First-principles data

Q: What does RPBE on rescaled r2SCAN geometries give for the bound I–vacancy pair, with the vacancy on the C site, in cubic tantalum monocarbide (TaC) in Fm-3m (remark: not checked against measurements; the small cell strains the interstitial, raising its energy; the small cell strains the trapped impurity, raising its energy)?
A: The log10 of the vacancies per host atom needed to trap half of the I (100 °C) is -66.7, the log10 of the vacancies per host atom needed to trap half of the I (400 °C) is -36.6 and the log10 of the vacancies per host atom needed to trap half of the I (800 °C) is -22.7.

Q: What does RPBE on rescaled r2SCAN geometries give for I trapped at a vacancy of Ta in TaN in P-62m (the lowest of the inequivalent Ta sites) (remark: not checked against measurements; the small cell strains the interstitial, raising its energy; includes the vacancy's move to another kind of site)?
A: The log10 of the vacancies per host atom needed to trap half of the I (100 °C) is -93.7, the log10 of the vacancies per host atom needed to trap half of the I (400 °C) is -52.2 and the log10 of the vacancies per host atom needed to trap half of the I (800 °C) is -32.9.